When FeRuTe4 [P21/c] is calculated with r2SCAN, the shear modulus μ is 84 GPa and the elastic modulus is 199 GPa.
We ran r2SCAN on Gd2Au [Pnma] and found that its shear modulus μ is 21 GPa and its elastic modulus is 57 GPa.
When LaNb2Ga4 [I4/mmm] (no spin) is calculated with r2SCAN, the shear modulus μ is 55 GPa and the elastic modulus is 142 GPa.
We ran r²SCAN+rVV10 on In2TeS [R3m] and found that its shear modulus μ is 14 GPa and its elastic modulus is 36 GPa.
When KVN2 [P4/nmm] is calculated with r²SCAN+rVV10, the shear modulus μ is 40 GPa and the elastic modulus is 103 GPa.
When EuZrS3 [Pnma] is calculated with r2SCAN, the shear modulus μ is 39 GPa and the elastic modulus is 100 GPa.
When GdTiGe [I4/mmm] is calculated with r2SCAN, the shear modulus μ is 57 GPa and the elastic modulus is 141 GPa.
We ran r2SCAN on HgCdSe2 [P-4m2] and found that its shear modulus μ is 14 GPa and its elastic modulus is 39 GPa.